Computed values

Sn4Si9C (Cm, monoclinic) (+0.8% uniaxial strain parallel to [001]) was studied in GFN1-xTB (tight binding), where its volume equals 21.2 A^3/atom.
TaPtNi2Al4 (R3m, rhombohedral) was studied in DFT (r2SCAN), where its density of states N(E) averaged over approximately E_F ± 0.2 eV equals 0.286 states/eV per atom.
LaPtPb2 (P4/nmm, tetragonal) was studied in SevenNet-0 (machine-learned potential) (remark: doubtful: it relaxed to a cell whose proportions differ from the given one's by over 8%), where its lowest q = 0 optical phonon frequency ν_opt (minus sign if imaginary) equals 19.66 cm⁻¹.
ordered TiRhAs0.25P0.75 (P-43m, cubic) was studied in hybrid DFT (HSE06), where its unit-cell parameter a equals 5.727 Å, its density ρ equals 6.816 g/cm³ and its average nearest-neighbour interatomic distance equals 2.469 Å.
ZrPt2Se6 (C2/m) (+2.4% biaxial strain in the (001) plane, other dimensions held) was studied in PBEsol0, where its computed E_g (direct) equals 1.920 eV.
Within PET-OMat-S (machine-learned potential), K2AuAgTe2 (C2/m, monoclinic) is found to have a G_H of 5.47 GPa, an E_Hill of 14.24 GPa, a Poisson's ratio (Voigt–Reuss–Hill average) of 0.303, a v_L (polycrystal) of 2.084 km/s, a polycrystalline shear wave velocity of 1.109 km/s and a Θ_D (elastic) of 108.1 K.
Within DFT (r2SCAN), AlHf2NbO8 (I-4m2, tetragonal) is found to have a m_h* (harmonic average over directions) of 2.104 m₀.
Within TPSS, ordered Ge0.2Si0.8C (Cm, monoclinic) (constrained to the SnSi4C5 lattice) is found to have a computed E_g (direct) of 1.952 eV.
Sc3SiSe2 (C2/m, monoclinic) (Immm site ordering) was studied in DFT (PBEsol), where its density of states N(E) averaged over approximately E_F ± 0.4 eV equals 0.350 states/eV per atom and its configurational energy (C2/c ordering taken as zero) equals 2.398 meV/atom.
Al6N2P3As (P3m1) (at 4 GPa) was studied in B3LYP, where its computed electronic band gap equals 0.79 eV.
Ge2H4O2SSe (Pc) was studied in r2SCAN+D3(BJ)-ATM, where its m_e* equals 0.69 m₀.
PbAl2O4 (P21/m, monoclinic) (constrained to the CaAl2O4 lattice) was studied in hybrid DFT (HSE06), where its average nearest-neighbour interatomic distance equals 1.926 Å and its mean distance between the lead site and the 7 closest atoms equals 2.489 Å.
MnGe2 (P4/mmm, tetragonal) (ISPIN = 1) was studied in DFT (PBEsol), where its density of states N(E) averaged over approximately E_F ± 0.4 eV equals 0.820 states/eV per atom and its energy relative to the FM-initialized state equals 22.58 meV per Mn atom.
Within vdW-DF-cx, AgZn2AlTe4 (I-42m, tetragonal) (remark: doubtful: it includes the strain energy of another functional's geometry) is found to have an E_f of -0.32 eV per atom.
C11b Cr2Al (I4/mmm, tetragonal) (+2% uniaxial strain parallel to [100]) was studied in DFT (r2SCAN), where its volume equals 12.5 A^3/atom.
NbSbO5 (P4/nmm, tetragonal) was studied in PET-MAD-S 1.6 (machine-learned potential), where its elastic tensor component C44 equals 42.26 GPa, its Poisson's ratio (Voigt–Reuss–Hill average) equals 0.306, its v_L (polycrystal) equals 5.707 km/s, its polycrystalline shear wave velocity equals 3.018 km/s and its Θ_D (elastic) equals 415.3 K.
Within DFT (PBEsol), LaYSiN2O2 (P3m1, trigonal) is found to have an E_f of -1.96 eV per atom.
Within HSEsol, Cr3Te2Se2 (C2/m, monoclinic) (AFM, alternating (010) planes) is found to have a net magnetic moment μ of 0.00 μB per atom.
KNaPH (P3m1, trigonal) (+1.5% uniaxial strain parallel to [11-20]) was studied in HSEsol, where its m_e* equals 0.28 m₀.
WTeO6 (Cmmm, orthorhombic) was studied in PBE0@PBE, where its computed electronic band gap equals 3.57 eV.
Within AM05, V2Mn3Au (P63/mmc, hexagonal) is found to have a computed electronic band gap of 0.00 eV.
RhAgCuAl5 (P3m1, trigonal) was studied in PBEsol+DMFT, where its largest long-lived d-shell local moment in the paramagnetic state equals 0.033 μ_B, its largest equal-time local magnetic moment of any d shell equals 1.066 μ_B and its QP mass enhancement equals 1.008.
Within PET-OMat-S (machine-learned potential), Ag3TaSeTe3 (R3m, rhombohedral) is found to have a lowest q = 0 optical phonon frequency ν_opt (minus sign if imaginary) of 26.39 cm⁻¹.
ZnAl2ZrN4 (Pm, monoclinic) was studied in MACE-MPA-0+D3(BJ) (machine-learned potential), where its G_H equals 70.55 GPa, its E_Hill equals 185.9 GPa, its Poisson's ratio (Voigt–Reuss–Hill average) equals 0.318, its v_L (polycrystal) equals 7.566 km/s, its polycrystalline shear wave velocity equals 3.912 km/s and its Θ_D (elastic) equals 569.5 K.
Within vdW-DF, Fe5Pb (P4/mmm, tetragonal) (ISPIN = 1) (remark: doubtful: it includes the strain energy of another functional's geometry) is found to have an energy difference E − E(FM start) of 562.9 meV per Fe atom.
B6NP4As (P3m1, trigonal) (external pressure of 2.5 GPa) was studied in hybrid DFT (HSE06), where its dilatation ΔV/V equals -1.329 %.
ordered YIn0.75Ga0.25O3 (P-1, triclinic) was studied in DFT (PBEsol), where its m_h* (harmonic average over directions) equals 1.373 m₀.
IrCo2PdSi4 (Pmmm) was studied in PET-OMat-S (machine-learned potential), where its volume equals 12.5 A^3/atom.
AlB2 (P6/mmm, hexagonal) (+2% uniaxial deformation along [1-100], cell otherwise fixed) was studied in MS1, where its density of states N(E) averaged over approximately E_F ± 0.2 eV equals 0.129 states/eV per atom, its strain energy E_s equals 5.580 meV/atom and its axial stress under uniaxial loading (tensile positive) equals 10.36 GPa.
Within PBEsol+D3(BJ), AsSeO (I4/mmm, tetragonal) is found to have a computed electronic band gap of 0.00 eV.
Ba2Al2O5 (P4/mmm, tetragonal) (external pressure of 20 GPa) was studied in DFT (PBEsol) (remark: doubtful: two programs disagree under PBEsol), where its computed electronic band gap equals 0.94 eV.
Within mBEEF, wurtzite CdS (P63mc, hexagonal) is found to have a m_h* (harmonic average over directions) of 0.480 m₀. In experiments on it, the hole mass is 0.8 m_e (300 K).